Calculated properties

Compound; Space group; System; Theory; Remark; Result
amorphous InGaZnO4 (cooled at 270 K/ps); -; "Zn atom (bonded to 6 O; to 4 O without the defect; 3.46 Å from the defect) at an O vacancy (charge +2; the missing O was bonded to 1 In, 1 Ga and 2 Zn; nearest metals Ga at 2.2 Å, In at 2.4 Å, Zn at 2.7 Å, Zn at 2.9 Å and Ga at 3.3 Å)"; r²SCAN; "such values missed their lab check; a learned potential made the glass"; "⁶⁷Zn quadrupolar coupling constant C_Q -18.9 MHz; quadrupolar asymmetry parameter η_Q 0.35"
Mg+Ti co-substituted GaN in the zinc blende structure (cation site fractions: Mg 8.33%, Ti 8.33%); -; fully relaxed Ga40Mg4Ti4N48 supercell, one special quasi-random structure; r²SCAN+rVV10; -; V/N_cation 22.99 Å^3
formation of [Ru(C5H5N)(H2O)5]³⁺ from [Ru(H2O)6]³⁺ and C5H5N in water with loss of H2O; -; ligand, in any protonation state: pyridine; PBE0-D3(BJ)/SMD//B3LYP-D4 with no outer waters; "the same calculation in ωB97M-V/SMD missed its lab check; the method's mean absolute error on like measurements is 8.8 log units"; log10 of the complex formation constant at 25 °C 10.8
ZrO2 in the monoclinic P21/c phase; -; epitaxially strained to the (111) plane of the polar phase at +2% biaxial strain, in its own lowest-energy orientation; GGA-PBEsol; not checked against measurements; "mean static k value at fixed strain 22.2; out-of-plane static permittivity at fixed strain, long axis about 55° and twofold axis about 55° from the film normal, with the normal inside the obtuse monoclinic angle 22.8; one third of the trace of the optical dielectric tensor 5.49; smallest principal value of ε_r^S (static) 18.4; middle principal static relative permittivity at fixed strain 23.5; highest principal component of the static clamped-strain permittivity 24.6"
P2O5-SiO2 glass with an atomic ratio Si:P of 8:1 (model composition Si32P4O74); -; reaction Si-O + HBr → Si-Br + H-O of one molecule with one Si-O bond, attack at the Si of one SiO4 unit, 1.61 Å bond taken as typical, leaving O shared by 2 Si with a bridging angle of 162°; PBE0-D3(BJ) on r²SCAN+rVV10 geometries; "the glass is a bond-switching model; the attacked bond doesn't fully break"; "computed zone-centre energy gap of the cell at the reaction's saddle point 6.24 eV; computed cell bandgap at the Γ point after the reaction 6.46 eV"
an isolated pair of neutral Li and Ta atoms; -; lowest electronic state found, head-on collision, by centre-of-mass energy; scalar-relativistic CCSD(T); not checked against measurements; "closest-approach distance at 300 eV 0.530 Å; closest-approach distance at 1000 eV 0.3467 Å; closest-approach distance at 3000 eV 0.2181 Å"
wurtzite GaN co-doped with Sr (4.17% of cation sites) and Hf (4.17% of cation sites); -; fully relaxed Ga44Sr2Hf2N48 supercell, one special quasi-random structure; r²SCAN+rVV10; not checked against measurements; squared thickness-mode coupling factor k_t² 2.6 %
a free-standing (011) film of 12 cation layers cut from polar orthorhombic (Pca21) HfO2; -; polar axis c, with 1 × (OH⁻ added on the positive face and H⁺ added on the negative face) per 37 Å² cell; r²SCAN+rVV10; not checked against measurements; "cation sublattice layer spacing L1–L2 (L1 at the positive face of the polarization P) 1.382 Å; cation sublattice layer spacing L2–L3 (L1 at the positive face of the polarization P) 1.967 Å; cation sublattice layer spacing L3–L4 (L1 at the positive face of the polarization P) 1.726 Å; cation sublattice layer spacing L4–L5 (L1 at the positive face of the polarization P) 1.807 Å; cation sublattice layer spacing L5–L6 (L1 at the positive face of the polarization P) 1.761 Å; cation sublattice layer spacing L6–L7 (L1 at the positive face of the polarization P) 1.784 Å"
gaseous ZnCl(NH2); -; name: amidochlorozinc; binary-encounter-Bethe (BEB) theory on Hartree-Fock orbitals with an ωB97M-V threshold; not checked against measurements; "electron-impact total ionization cross section (TICS) at 70 eV 8.39 Å²; electron-impact total ionization cross section (TICS) at 100 eV 8.28 Å²; electron-impact total ionization cross section (TICS) at 200 eV 6.86 Å²; electron-impact total ionization cross section (TICS) at 500 eV 4.30 Å²; electron-impact total ionization cross section (TICS) at 1000 eV 2.72 Å²"
Al1 N1; -; (V(Al) + O(N)) complex, lowest-energy structure taken separately for each charge; HSE; not checked against measurements; "hydrostatic strain-induced shift in formation energy for charge state q = -1 at ΔV/V = -1.5%, with E_F at the valence band maximum 48 meV; hydrostatic strain-induced shift in formation energy for charge state q = -1 at ΔV/V = +1.5%, with E_F at the valence band maximum -63 meV; strain-induced shift in formation energy under -2% in-plane biaxial strain on (001), q = -1, E_F = E_VBM 252 meV; strain-induced shift in formation energy under +2% in-plane biaxial strain on (001), q = -1, E_F = E_VBM -407 meV; formation enthalpy change of the defect in charge state -1 with uniaxial loading along [100] to -1% strain, preferred orientation, Fermi energy at the valence-band edge 27 meV; formation enthalpy change of the defect in charge state -1 with uniaxial loading along [100] to +1% strain, preferred orientation, Fermi energy at the valence-band edge -86 meV"
O1 Zn1; -; Fe(Zn) defect, charge +1, spin 5/2, about C3v symmetry, nucleus: Zn with 4 O at 1.95 to 2.03 Å, 3.26 Å from the atom with the most spin, mean of 9 alike; DD-PBE0 on HSE06 geometries; -; "⁶⁷Zn electric quadrupole coupling e²qQ/h 11.1 MHz; net unpaired spin inside the atomic Voronoi polyhedron 0.005 electrons"
N vacancy near the interface of Si3N4 on polar GaN surfaces; -; 1.4 Å into the GaN from interface 1, the Ga face, (0001), of GaN against Si3N4, total charge +1, reaction: the N vacancy + H2 → 2 H on its cations; HISS; "one path at one site in one model; not checked against measurements"; reverse barrier 2.20 eV
the reaction star-C4* → CCC* + C* on Rh(211); -; star-C4: three bare carbon atoms around a fourth; harmonic transition-state theory on rev-vdW-DF2; this method missed its lab check on barriers; "log10 of the forward rate constant in s⁻¹ at 200 °C 9.2; log10 of the forward rate constant in s⁻¹ at 300 °C 9.9; log10 of the forward rate constant in s⁻¹ at 400 °C 10.4; log10 of the reverse rate coefficient in s⁻¹ per surface site at 300 °C, for unit coverages of the reacting species -1.2"
amorphous indium zinc oxide (1:1 In:Zn) with one O replaced by F; -; Fermi energy set to the CBM, with respect to ½F2 and ½O2; HSE06 (relaxed in HSE06); "a learned potential made the glass; not checked against measurements; some sites trap no further electrons"; standard deviation of the defect formation energy across sites (q = +1) 0.25 eV
otherwise H-covered Si(111); -; reaction PH3(g) → PH2* + H* (dissociative adsorption) at two neighbouring top atoms (bare Si and bare Si), 1.15 nm² cell; HSE06-D3(BJ)//r²SCAN+rVV10; not checked against measurements; "adsorption energy of the reactant before it reacts (negative values mean binding) -1.19 eV; reaction energy from separated reactants to product -2.72 eV"
near-interfacial O vacancy in the am-Al2O3/SnO(001) heterostructure; -; 2.7 Å into the SnO from interface 1, total charge +1, reaction: H in the O vacancy → the vacancy + H on a nearby anion; r²SCAN+rVV10 + transition-state theory with a kT/h prefactor; "one path at one site in one model; not checked against measurements"; "decadic logarithm of the forward rate constant in 1/s, corrected for zero-point energy, at 125 °C -7.0; decadic logarithm of the forward rate constant in 1/s, corrected for zero-point energy, at 400 °C 1.3; log10 of the ZPE-corrected reverse rate constant in s⁻¹ at 125 °C 9.2; log10 of the ZPE-corrected reverse rate constant in s⁻¹ at 400 °C 11.0"
a-SiO2 (4.1 OH/nm²); -; full inhibitor layer of benzoic acid (bound by PhCOOH + OH* → C7H5O2* + H2O), 1.45 nm² supercell, coverage of 3.4 molecules/nm²; r²SCAN+rVV10; "one patch of a glass that a learned potential made; the slab has a lower form"; "highest occupied state of the slab referenced to the vacuum level -5.95 eV; lowest unoccupied level of the slab relative to vacuum -2.15 eV"
hydrogenated amorphous silicon carbon nitride (SiCN:H) with 39 at.% H (model composition Si36N22C28H54); -; reaction Si-H + HF → Si-F + H2 of one molecule with one Si-H bond, for one reaction site picked to give a low-energy transition state, where H bonded to 1 Si is displaced from Si bonded to 1 H, 2 N and 1 C, breaking a 1.5 Å bond; transition-state theory on r²SCAN+rVV10; "not checked against measurements; the glass is a bond-switching model; the highest of 2 saddles; no tunnelling or back reaction"; "log₁₀ A (pre-exponential factor A in s⁻¹, with zero-point correction, 25 °C) 15.1; log10(k/s⁻¹) at 400 °C, with the molecule already next to the bond 6.7; log₁₀ of the pseudo-first-order rate constant per bond in s⁻¹, in equilibrium with gas at 1 bar and 400 °C 2.7; log₁₀ A (pre-exponential factor A in s⁻¹, with zero-point correction, 400 °C) 14.4; log10(k/s⁻¹) at 900 °C, with the molecule already next to the bond 9.9; log₁₀ of the pseudo-first-order rate constant per bond in s⁻¹, in equilibrium with gas at 1 bar and 900 °C 4.8"
gas-phase reaction SnH → Sn + H; -; -; a collision-limit estimate on PBE0-D3(BJ); "not checked against measurements; spin-orbit coupling is treated only roughly"; "upper limit of log10 k∞ (k∞ in s⁻¹) at 200 °C -11.0; upper limit of log10 k∞ (k∞ in s⁻¹) at 300 °C -6.5; upper limit of log10 k∞ (k∞ in s⁻¹) at 400 °C -3.4"
single B adatom on the Ag(111) surface; -; -; RPBE; the same calculation in r2SCAN+rVV10 missed its lab check on barriers; lowest-barrier direction's hop activation energy 0.044 eV
a shorted capacitor of wurtzite Al0.75Sc0.25N (0001) between W(110) electrodes; -; 8 cation planes thick, ordered alloy with zigzag chains of the rarer cation, bcc W strained to fit the film, abrupt single-domain model, at the interface that the polarization points toward; r²SCAN+rVV10; "not checked against measurements; the electrode is strained by up to 6.7%"; "N_contacts/A for Sc(film)–W(electrode) 12.5 per nm²; minimum distance between Sc in the film and W in the electrode 2.85 Å; mean contact distance d(Sc_film–W_electrode) 3.35 Å"
pair of neutral Mg and Ga atoms in vacuum; -; lowest electronic state found, unrestricted calculation; scalar-relativistic ωB97M-V; unlike r2SCAN's; net number of unpaired electrons at 1.8 Å 1
ordered PbZr0.5Ti0.5O3; R3m, #160; Sb(Pb) defect, at the 3a Wyckoff position with 9 O nearest neighbours, average distance 2.77 Å; HSE; this charge state isn't settled; "nearest-neighbour distance d_NN of Sb (neighbour: O), charge +3 1.94 Å; off-center displacement of Sb (charge state +3) 0.64 Å; nearest-neighbour distance d_NN of Sb (neighbour: O), charge +1 2.01 Å; off-center displacement of Sb (charge state +1) 0.39 Å; nearest-neighbour distance d_NN of Sb (neighbour: O), charge 0 2.01 Å; off-center displacement of Sb (charge state 0) 0.36 Å"
HCOOH* → HCOO* + H* on Mo(110); -; -; optB88-vdW//rev-vdW-DF2; not checked against measurements; reaction energy at infinite separation of the adsorbed species -1.11 eV